First-principles data

La on the Hf site (LaHf) in hafnium zirconate (HfZrO4) (Pc) (polar orthorhombic phase, Hf and Zr in alternate (001) planes, charge +2, spin 3/2, about C1 symmetry, nucleus: Zr with 7 O at 2.03 to 2.28 Å, 8.26 Å from the atom with the most spin) was studied in HSE (remark: a lower, rearranged state exists; the defect's images may have set the spin's place; the isotropic part is numerically unsure by about 3 MHz; the isotropic part lacks core polarization), where its A(⁹¹Zr) principal value (smallest in magnitude) equals -2.96 MHz, its intermediate-magnitude principal value of the ⁹¹Zr hyperfine tensor equals -3.02 MHz and its ⁹¹Zr hyperfine interaction tensor eigenvalue of greatest magnitude equals -8.51 MHz.